DFT results

Be₂CdZn₅S₄Te₄ (space group Cm) / PBEsol / reciprocal of the direction-averaged inverse hole effective mass 0.271 m_0 / Cd₃BeS₂Te₂–Zn₃BeS₂Te₂ mixing energy (Pm endmembers as reference) -0.233 meV per atom
GaInS₂ (space group P6₃mc), 2D form, 2 layers thick / PBEsol+D3(BJ) (remark: doubtful) / reciprocal of the direction-averaged inverse hole effective mass 3.593 m_0
InSO₃H (space group P1̄) / LMBJ (remark: doubtful) / reciprocal of the direction-averaged inverse hole effective mass 2.689 m_0
Ca₂RaAs₂ (space group P3̄m1) / LDA (remark: doubtful) / reciprocal of the direction-averaged inverse hole effective mass 1.009 m_0
strontium pyrophosphate (Sr₂P₂O₇) (space group C2/m) / vdW-DF-C09 / reciprocal of the direction-averaged inverse hole effective mass 2.683 m_0
MgY2GeO6 (space group R-3) / r2SCAN+rVV10 (remark: doubtful) / reciprocal of the direction-averaged inverse hole effective mass 1.149 m_0
Al₃InP₃As (space group Pm) / mBEEF / reciprocal of the direction-averaged inverse hole effective mass 0.411 m_0
Cs2GeCl5I (space group I4mm) / LDA / reciprocal of the direction-averaged inverse hole effective mass 1.042 m_0
Co₂Cs₄SeS₃F₂ (space group Cm) / PBEsol (remark: doubtful) / reciprocal of the direction-averaged inverse hole effective mass 2.303 m_0
BaCs₂I₄ (space group C2/m) / LAK / reciprocal of the direction-averaged inverse hole effective mass 1.001 m_0
silicon diselenide (SiSe₂) (space group P4̄m2), 2D form, 2 layers thick / LDA / reciprocal of the direction-averaged inverse hole effective mass 0.530 m_0
Ca₂OCl₂ (space group P3̄m1) / PBEsol+D3 / reciprocal of the direction-averaged inverse hole effective mass 1.188 m_0
Pt₃Zr₂Se₁₀ (space group C2/m), 2D form, 2 layers thick / r2SCAN+D3(BJ) / reciprocal of the direction-averaged inverse hole effective mass 1.805 m_0
AgBaI₃ (space group C2/m) / r2SCAN+D4 / reciprocal of the direction-averaged inverse hole effective mass 0.683 m_0
Bi₃Sb₃S₄Te₅ (space group P1), 2D form, 2 layers thick / rVV10 / reciprocal of the direction-averaged inverse hole effective mass 0.663 m_0
Al₆AsP₅ (space group Cm) / PBEsol / reciprocal of the direction-averaged inverse hole effective mass 0.325 m_0 / shear modulus (VRH average) 44.67 GPa / Young's modulus E in the Hill approximation 113.9 GPa / maximum phonon frequency at Γ (simulation cell) 434.2 cm⁻¹ / AlAs–AlP mixing energy (F4̄3m endmembers as reference) 2.634 meV per atom / isotropic Poisson ratio (VRH) 0.275
Bi₂Li₂SrBaTe₆ (space group Pm) / WC / reciprocal of the direction-averaged inverse hole effective mass 0.699 m_0
Sn₅ZnMg₂O₈ (space group Pmm2) / r2SCAN+rVV10 / reciprocal of the direction-averaged inverse hole effective mass 1.827 m_0 / Mg₃Sn₅O₈–Zn₃Sn₅O₈ mixing energy (P4mm endmembers as reference) 1.333 meV per atom
Sc₃Lu₅C₆ (space group P1) / r2SCAN+SOC / reciprocal of the direction-averaged inverse hole effective mass 0.217 m_0
Al₂CuAgSe₄ (space group I4̄2m) / r2SCAN+D3(BJ) / reciprocal of the direction-averaged inverse hole effective mass 0.418 m_0
MgZnSiGeP4 (space group I-4) / HSE06 / reciprocal of the direction-averaged inverse hole effective mass 0.339 m_0 / MgZnSi₂P₄–MgZnGe₂P₄ mixing energy (I4̄ endmembers as reference) 1.773 meV per atom
Bi₂SSeI₂ (space group Pm), 2D form, thickness 1 layer / LDA / reciprocal of the direction-averaged inverse hole effective mass 0.854 m_0
MgCa₄Te₅ (space group R3̄m) / PBEsol / reciprocal of the direction-averaged inverse hole effective mass 0.338 m_0
Cd₅SeTe₄ (space group Imm2) / PBEsol+D3 / reciprocal of the direction-averaged inverse hole effective mass 0.140 m_0
In₃ScY₂Se₆ (space group C2/m) / PBEsol (remark: doubtful: the gap is so narrow that the bands may be inverted) / reciprocal of the direction-averaged inverse hole effective mass 0.183 m_0
Zn₈Mg₂Se₂Te₅S₃ (space group Pm) / r2SCAN / reciprocal of the direction-averaged inverse hole effective mass 0.335 m_0 / MgZn₄SeTe₄–MgZn₄SeS₄ mixing energy (R3m endmembers as reference) 18.42 meV per atom
Ag₂SrS₂ (space group P3̄m1) / LAK / reciprocal of the direction-averaged inverse hole effective mass 0.523 m_0
Ta₂Sr₅Sb₂O₁₅ (space group P3m1) / GAM / reciprocal of the direction-averaged inverse hole effective mass 1.707 m_0
MgZnC2N4 (space group P2/m) / r2SCAN (remark: doubtful) / reciprocal of the direction-averaged inverse hole effective mass 0.799 m_0
Sn₂Pb₃SeTe₄ (space group Imm2) / LDA (remark: doubtful: the gap is so narrow that the bands may be inverted) / reciprocal of the direction-averaged inverse hole effective mass 0.083 m_0
HgCdMg₂SeTe₃ (space group Pm) / r2SCAN / reciprocal of the direction-averaged inverse hole effective mass 0.396 m_0 / shear modulus (VRH average) 13.86 GPa / Young's modulus E in the Hill approximation 37.37 GPa / Mg₂Cd₂SeTe₃–Mg₂Hg₂SeTe₃ mixing energy (Pm endmembers as reference) 0.183 meV per atom / isotropic Poisson ratio (VRH) 0.348 / longitudinal sound speed in the polycrystalline material 3.376 km s⁻¹
Rb3Tl2AgO2S (space group P-4m2) / r2SCAN (remark: doubtful) / reciprocal of the direction-averaged inverse hole effective mass 0.709 m_0